When Ga2CaSiP2N2 in No. 42 is calculated with DFT-PBEsol, the bulk modulus K is 102 GPa.